Calculated properties

Bi substituted at the Ru position in non-crystalline Ru₃₇Ta₃₇N₂₆, mean of the per-site values by RPBE on r2SCAN geometries (remark: not checked against measurements; a learned potential made the glass; only 1 site gave a value; sites were chosen for an easy hop of the host's atom) => Eb(solute–V_Ru), neighbouring pair, positive for attraction 0.12 eV
Ge vacancy with added 3 H near the interface of pseudomorphic Si0.5Ge0.5 on Si(001), distance from interface 1 into the Si₀.₅Ge₀.₅: 3.5 Å by TASK (remark: one site in one model; shallow levels aren't counted) => equilibrium charge state with EF = E_VBM of Si₀.₅Ge₀.₅ 0.00 e, stable charge state for the Fermi level at the Si₀.₅Ge₀.₅ conduction band minimum -1 e
clean Al(111), C atom (in C5H5; bonded to H and 2 C, and to Al of the surface) of the adsorbed product of the step CoCp2 → Co(C5H5)* + C5H5*, surface coverage 0.91 nm⁻² by PBEsol ΔSCF on r2SCAN+rVV10 geometries (remark: its lab check passed, but had no case like this; the product may have lower forms) => C 1s core-level binding energy relative to EF (calibrated against one experimental peak) 284.33 eV
[Ti(SO₄)(H₂O)₅]+ (solvent: water), octahedral, doublet, ligand bound by 1 sulfuryl O; ligand, in any protonation state: sulfate by B3LYP-D4/C-PCM with 12 explicit outer waters => mean Ti–O(sulfuryl) bond length 1.962 Å, average Ti–Ow bond distance 2.090 Å, number of solute–H···OH₂ hydrogen bonds to the outer waters 8, hydrogen-bond number NHB (donor: outer waters, acceptor: solute) 4
4H-silicon carbide in P6₃mc, #186, complex of Be incorporated on the Si sublattice and B incorporated on the C sublattice (Be_Si–B_C), 4H polytype, charge 0, spin 1/2, on the hexagonal site of Si and the quasi-cubic site of C, about Cs symmetry, nucleus: Si with 3 C at 1.87 to 1.90 Å and 1 B at 1.93 Å, 1.93 Å from the atom with the most spin by DD-PBE0 on HSE06 geometries (remark: this charge is never the stable one; probably depends on the cell's size; the isotropic part lacks core polarization) => isotropic hyperfine interaction with the ²⁹Si nucleus 8.83 MHz, A_dip(²⁹Si) (A∥ = A_iso + 2A_dip) 0.28 MHz
monoclinic HfO2 in P21/c, S on O's site next to interstitial F, charge 0, spin 1/2, on the O site with 3 Hf at a mean 2.08 Å, about C1 symmetry, nucleus: Hf with 7 O at 2.10 to 2.25 Å and 1 S at 2.55 Å, 2.55 Å from the atom with the most spin by r2SCAN on HSE06 geometries (remark: this charge is never the stable one; the isotropic part lacks core polarization) => isotropic hyperfine coupling constant of ¹⁷⁷Hf -11.2 MHz, ¹⁷⁷Hf anisotropic hyperfine parameter b (A∥ = a + 2b) 0.57 MHz
(110) NiF₂, ligand transfer F* + AlCl(CH3)2 → Cl* + AlF(CH3)2, which hands Cl to a top Ni atom (originally bonded to 5 F), 1.20 nm² supercell by RPBE//r2SCAN+rVV10 (remark: not checked against measurements) => energy of the most stable bound configuration located relative to reactants at infinite separation -1.53 eV
hydroxylated monoclinic ZrO2(-111), with 4.5 bridging OH per nm², Cl atom (bonded to Hf, and to Zr of the surface; accepting an H bond from O; one of 2 alike) of intact adsorbed HfCp2Cl2, coverage 0.75 per nm² by r2SCAN ΔSCF on r2SCAN+rVV10 geometries (remark: its lab check passed, but had no case like this; partly dissociated, with a bond stretched by over 18%; at best metastable, as a reacted form is lower; a bond of the surface opens) => EB(Cl 2p3/2) (adsorbate-free surface E_vac = 0, calibrated to one experimental line) 203.45 eV